ωB97M-V/SMD//B3LYP-D4 with no outer waters gives the dication [Ga(C$_3$H$_5$O$_3$)(H$_2$O)$_4$]²⁺ in water (octahedral, singlet, ligand bound by 1 alcohol OH and 1 carboxyl O, protonated at coordinated alcohol O; ligand, in any protonation state: L-lactate) a HOMO energy of -10.668 eV, a LUMO energy (may be a diffuse state) of 0.220 eV, a continuum solvation energy of -1067.1 kJ/mol and a dipole moment (about the center of mass) of 22.43 D.
r²SCAN on HSE06 geometries predicts that a defect pair of substitutional fluorine on the oxygen site and a vacancy on the oxygen sublattice in monoclinic hafnium oxide [P2$_1$/c] (charge 0, spin 1/2, on the O site with 4 Hf at a mean 2.20 Å and the O site with 3 Hf at a mean 2.08 Å, about C1 symmetry, nucleus: Hf with 6 O at 2.04 to 2.25 Å, 3.29 Å from the atom with the most spin) has a net spin on the atom (in its Voronoi cell) of 0.086 electrons.
transition-state theory on ωB97M(2)//PBE0-D3(BJ) predicts that the gas-phase reaction W(NtBu)2(NMe2)2 + H2 → W(NtBu)2H(NMe2) + HNMe2 (remark: not checked against measurements) has a log10 of the rate per molecule in s⁻¹ under 100 Pa of the co-reactant (200 °C) of -11.0, a log10 of the rate per molecule in s⁻¹ under 100 Pa of the co-reactant (300 °C) of -8.4 and a log10 of the rate per molecule in s⁻¹ under 100 Pa of the co-reactant (400 °C) of -6.6.
r²SCAN+rVV10 predicts that monoclinic (P21/c) HfO2 with Al on 3.12% of the cation sites and Nb on 3.12% of the cation sites (stress-free, one quasi-random Hf30AlNbO64 cell) (remark: not checked against measurements) has a mean optical permittivity of 4.61.
r²SCAN predicts that a Zn atom (with a share of the trapped electrons; neighbours O at 1.98, 1.98 and 2.29 Å; nearest metal Zn at 2.51 Å; 2.93 Å from the defect) at interstitial H (charge -1; as a hydroxyl; nearest metals Ga at 2.3 Å, Zn at 2.5 Å, Zn at 2.8 Å, Zn at 2.9 Å and Zn at 3.0 Å) in amorphous oxide of Ga and Zn in the atomic ratio 1:1 (remark: a learned potential made the glass; metals trap two of the electrons, and in HSE06 such forms are almost never as stable as charge +1; includes a lasting rearrangement of the glass) has a gain of s electrons in the atom's sphere (relative to the same atom without the defect) of 0.10.
PBE0-D3(BJ)/SMD//B3LYP-D4 gives the reaction of HF with TiF$_3$–OTi(OH)$_3$ (model compound for TiO$_2$) that cleaves the Ti–O linkage in aqueous solution (microsolvated by 3 additional H2O, etchant at 1 M, associative route (new group binds the metal first), not the lowest identified) (remark: this method missed its lab check; the metal has fewer neighbors than in many solids, so may react far more easily than its film; the metal may hold too few waters; ωB97M-V's barriers on metals are below measured ones; forms with a further bridge, which can be much lower, were left out) a Gibbs energy barrier at 25 °C (largest rise from the reactants or any minimum reached first) of 44.2 kJ/mol.
RPBE on r²SCAN+rVV10 geometries predicts that a short-circuited NiSi$_2$(001)/ZrO$_2$(001)/NiSi$_2$(001) capacitor with a ferroelectric Pca2_1 film and Si-terminated electrodes (8 cation layers thick, fluorite-type NiSi$_2$ strained to match the film, abrupt interfaces, single domain, polarization relative to cubic fluorite) (remark: the same calculation in r2SCAN+rVV10 missed its lab check; the electrode is strained by up to 5.8%; an electrode reconstructed; includes any change in the interface's bonding) has a change in the electron barrier on polarization switching (pointing away from the electrode minus toward it) of 0.09 eV.
r²SCAN-D4//ωB97X-D3(BJ) gives the loss of Cl⁻ from IrOCl$_4$ on gas-phase electron attachment to leave neutral IrOCl$_3$ (remark: not checked against measurements) a thermochemical threshold energy at 0 K of -1.81 eV.
HSE06 on r²SCAN geometries predicts that a Zn atom (bonded to 5 O; 3.55 Å from the defect) at an O vacancy (charge 0; the missing O was bonded to 2 In, 1 Ga and 1 Zn; nearest metals Ga at 1.7 Å, Zn at 1.7 Å, In at 2.5 Å, In at 3.0 Å and Ga at 3.5 Å) in a-In–Ga–Zn–O with cation ratio In:Ga:Zn = 5:1:3 (remark: such values missed their lab check; a learned potential made the glass) has a quadrupole coupling C_Q of ⁶⁷Zn of -12.6 MHz.
HSE06 on r²SCAN geometries gives Si [Fd-3m] (in biaxial tension in (110), equal strains in the plane, free along its normal) (remark: not checked against measurements) an ideal biaxial strength (estimated at r2SCAN's peak strain) of 19.8 GPa.
PBEsol ΔSCF on r²SCAN+rVV10 geometries predicts that a C atom (in C4H12N2Si; bonded to 3 H and N; one of 3 alike) of the adsorbed product of the step O-SiH(NMe2)2* + H → O-SiH(NMe2)(NMeCH2)* + H2 (earlier: SiH(NMe2)3 binds at O-H and loses NMe2 as HNMe2) on α-cristobalite SiO2(101) with 4.9 single silanols per nm² (coverage 0.61 per nm²) (remark: not checked against measurements; the product may have lower forms) has a core-level C 1s binding-energy shift (relative to C bonded to 3 H and N in gaseous SiH(NMe2)3) of 0.13 eV.
r²SCAN predicts that substitutional hydrogen on an oxygen site, H_O, in amorphous indium gallium zinc oxide (In:Ga:Zn = 1:3:6) (one H–Zn bond (1.73 Å) and one H–Ga bond (1.85 Å), first O neighbour of H at 2.55 Å, defect in the 0 charge state) (remark: a learned potential made the glass) has a Bader charge of H of -0.46 e.
r²SCAN on r²SCAN+rVV10 geometries predicts that a Si atom (in SiH; bonded to H, and to 4 W of the surface) of reacted SiH2Cl2 (split into SiH2 (on W) and 2 × Cl (on W)) on bare W(110) (coverage 0.88 per nm²) (remark: other products may be lower) has a Bader charge of Si (ground state) of 0.76 e, a Bader charge of Si (with the core hole, counting its charge) of -0.10 e and an adsorbate's gain of Bader electrons with the core hole (which overstates the charge transfer) of 1.54.
LAK on r²SCAN geometries predicts that an O atom (bonded to 3 Ga at 1.83 to 1.97 Å) in a-In–Ga–Zn–O with cation ratio In:Ga:Zn = 1:4:1 (pristine, quenched model 2) (remark: such values missed their lab check; a learned potential made the glass) has a quadrupole coupling C_Q of ¹⁷O of -4.50 MHz.
a collision-limit estimate on ωB97M(2)//PBE0-D3(BJ) gives the gas-phase reaction AsMe2(SMe) → AsMe2 + SMe (remark: not checked against measurements) a log10 of an upper bound on the high-pressure rate constant in s⁻¹ (200 °C) of -10.5, a log10 of an upper bound on the high-pressure rate constant in s⁻¹ (300 °C) of -5.6 and a log10 of an upper bound on the high-pressure rate constant in s⁻¹ (400 °C) of -2.1.
RPBE//rev-vdW-DF2 predicts that Ir(CH$_2$CHCH$_2$)(CO)$_2$* dissociation into Ir(CH$_2$CHCH$_2$)(CO)* and CO* on Ir(211) (remark: this method puts whole depositions too far uphill) has a reaction energy (each species adsorbed separately) of -0.87 eV.